First-principles data

monoclinic S1 Sb1 Se1 (C2/m), at 1.5 gigapascals by hybrid DFT (HSE06) → calculated band gap E_g 0.99 eV
triclinic Cd2 Mg3 Se6 Zn1 (P1), P1-type order, 60% pairs of dissimilar atoms by SevenNet-0+D3(BJ) (machine-learned potential) → heat of formation -0.91 eV per atom
triclinic Al1 As2 Ga1 In2 P2 (P1) by DFT-PBE → heat of formation -0.32 eV per atom
orthorhombic K3 Nb2 O9 Ta1 (Cmmm), uniaxial strain ∥ [010]: +1%, transverse dimensions constant by DFT-PBEsol → calculated smallest direct gap 1.938 eV
rhombohedral Bi1 Cl12 K4 V1 (R-3m) by MACE-MPA-0 (machine-learned potential) → heat of formation -1.56 eV per atom
MoCoSi (Amm2), +0.5% uniaxial strain along [001] by PET-OMAD-S (machine-learned potential) → strain energy per atom 0.366 meV atom⁻¹, uniaxial tensile stress (negative in compression) 1.853 GPa
Pb4SnSe5 (I4/mmm), +1.6% uniaxial strain along [001] by DFT-PBE → unit cell dimension a 4.370 Å, c-axis lattice parameter 31.44 Å, mass per unit volume 7.425 g/cc, nearest-neighbor distance averaged over all atoms 3.087 Å, min. Se–1NN distance 3.080 Å, distance from Se to its farthest first-shell neighbor 3.202 Å
tetragonal Cu1 In2 P1 S2 (I-4m2), at 4.5 gigapascals by PET-OMat-S (machine-learned potential) → volume per atom 21.8 Å³/atom